Computed values

LaMgB3O7 (space group Cmme) was studied in r2SCAN meta-GGA, where its average Bader volume of La equals 17.8 Å^3, its average Bader volume of Mg equals 4.5 Å^3, its average Bader volume of B equals 1.2 Å^3 and its average Bader volume of O equals 12.0 Å^3.
La3NiWO6S3 (space group P63/m) was studied in r2SCAN meta-GGA, where its V/N equals 15.2 Å^3/atom.
Sc4Sb2AsS (space group P2/m) was studied in r2SCAN meta-GGA, where its L* value equals 68, its CIELAB red-green coordinate a* equals -1, its b* coordinate in CIELAB colour space equals -4 and its chroma (C*ab) equals 4.
Tl3VF6 (space group R-3m) was studied in r²SCAN+U shifted to the HSE06 gap, where its n(E ⊥ c) at 589 nm equals 1.76 and its refractive index along the c axis at 589 nm equals 1.74.
Within r²SCAN+rVV10, NaTlOsCl6 (space group C2) is found to have a valence-band hole effective mass at an angle of 7° to the reciprocal axis a* of 2.3 m₀, an effective mass of holes at 7° to the c-axis of 7.2 m₀ and a mh* along b of 8.5 m₀.
Within r2SCAN meta-GGA, CaYP7O20 (space group C2/c) is found to have a Bader partial charge averaged over Ca sites of 1.71 e, a Bader partial charge averaged over Y sites of 2.41 e, a Bader partial charge averaged over P sites of 3.89 e and a Bader partial charge averaged over O sites of -1.57 e.
Within r2SCAN meta-GGA, Dy8Rh5C12 (space group C2/m) is found to have a modulus of elasticity in shear of 63.9 GPa, a Young's modulus (Y) of 163 GPa, a Poisson's ratio of 0.28, a density ρ of 8.98 g cm⁻³, a bulk modulus of 119 GPa and a universal anisotropy index (5G_V/GR + KV/KR − 6) of 0.47.
Sc4Ag2InAl (space group R-3m) was studied in r2SCAN meta-GGA, where its shortest Sc–Ag bond length equals 2.90 Å, its shortest Sc–Al bond length equals 2.94 Å and its shortest Sc–In bond length equals 3.01 Å.
Recoil-free γ-ray resonance absorption by gold-197 in Sc2NiAu (space group Fm-3m) was studied in r2SCAN meta-GGA, where its Mössbauer quadrupole splitting of gold equals 0.00 mm/s.
Sc3Re2Si4 (space group C2/c) was studied in r2SCAN meta-GGA, where its g(EF) equals 0.43 per eV per atom.
CaCu2In2 (space group C2/m) was studied in r2SCAN meta-GGA, where its Ca-3d N(EF) per eV per Ca atom equals 0.40, its Cu-3d N(EF) per eV per Cu atom equals 0.090, its In-5s N(EF) per eV per In atom equals 0.073 and its In-5p N(EF) per eV per In atom equals 0.63.
FeGe2F6 (space group C2/c) was studied in r²SCAN+U+rVV10, where its effective mass of holes at 3° to the c-axis equals 16 m₀.
KNaAmF6 (space group P-1) was studied in r2SCAN meta-GGA, where its V/N equals 14.2 Å^3/atom.
La3SnSi (space group Cmmm) was studied in r2SCAN meta-GGA, where its plasma energy equals 1.57 eV, its rms band velocity at the Fermi level equals 2.05 ×10⁵ m/s, its ρ0λ product equals 47.0 ×10⁻¹⁶ Ω m², its minimum unscreened plasma frequency equals 1.54 eV, its largest principal plasma frequency equals 1.62 eV and its resistivity × MFP along the best axis equals 44.6 ×10⁻¹⁶ Ω m².
LaRhPN (space group P4/nmm) was studied in r2SCAN meta-GGA, where its product of resistivity and electron mean free path along the least favourable axis equals 30.6 ×10⁻¹⁶ Ω m².
Within r2SCAN meta-GGA, TiMn2Ga4 (space group I4/mmm) is found to have an EFG tensor eigenvalue Vzz for Ti of 4.28 ×10²¹ V/m², an asymmetry parameter η of the Ti EFG tensor of 0.00, a magnitude of CQ(Ti) of 25.5 MHz, a highest-frequency Ti NQR line of 5.47 MHz, an EFG tensor eigenvalue Vzz for Mn of -5.84 ×10²¹ V/m² and an asymmetry parameter η of the Mn EFG tensor of 0.00.
Within r²SCAN+U, Sr2CrWO6 (space group P21/c) is found to have a magnitude of CQ(Cr) of 11.7 MHz, a highest-frequency Cr NQR line of 6.03 MHz, an EFG tensor eigenvalue Vzz for W of 14.6 ×10²¹ V/m² and an asymmetry parameter η of the W EFG tensor of 0.09.
HfZrAu6 (space group C2/m) was studied in r2SCAN meta-GGA, where its product of resistivity and electron mean free path along the least favourable axis equals 16.7 ×10⁻¹⁶ Ω m².
Sr2Mg15Zn2 (space group R-3m) was studied in r2SCAN meta-GGA, where its V/N equals 24.7 Å^3/atom.
Within r2SCAN meta-GGA, HfZr8 (space group P6/mmm) is found to have an average Bader volume of Hf of 21.6 Å^3 and an average Bader volume of Zr of 23.1 Å^3.
Y4NiGa (space group P21/m) was studied in r2SCAN meta-GGA, where its EFG tensor eigenvalue Vzz for Ni equals -7.68 ×10²¹ V/m², its asymmetry parameter η of the Ni EFG tensor equals 0.90, its magnitude of CQ(Ni) equals 30.1 MHz, its highest-frequency Ni NQR line equals 16.9 MHz, its EFG tensor eigenvalue Vzz for Ga equals -3.20 ×10²¹ V/m² and its asymmetry parameter η of the Ga EFG tensor equals 0.70.
LiClO4 (space group Pnma) was studied in HSE06 hybrid DFT, where its calculated bandgap equals 8.35 eV.
Within r2SCAN meta-GGA, ZrTi2Mn (space group Immm) is found to have a calculated bandgap of 0.00 eV.
RbPbIF2 (space group Cmcm) was studied in r2SCAN meta-GGA, where its average electron effective mass equals 0.82 m₀.